Calculated properties

1. GdO$_{2}$ (C2/m): DFT-r2SCAN ⟨V$_{Bader}$⟩(Gd) 14.3 Å3, ⟨V$_{Bader}$⟩(O) 13.0 Å3
2. Ba$_{3}$Pd$_{2}$Au$_{2}$Ge$_{4}$ (Immm): DFT-r2SCAN Ge 4s orbital occupancy per atom 1.6, mean energy of the filled germanium 4s states measured from the Fermi level -8.48 eV, Ge 4p orbital occupancy per atom 3.3, mean energy of the filled germanium 4p states measured from the Fermi level -2.60 eV
3. C$_{8}$H$_{8}$Cl$_{4}$N$_{4}$Pt (Cmce): r2SCAN+rVV10 average volume per atom 12.1 A^3/atom
4. Sr4Ag3Ga (Pmm2): DFT-r2SCAN mean Bader charge on strontium atoms 1.28 e, mean Bader charge on silver atoms -1.28 e, mean Bader charge on gallium atoms -1.26 e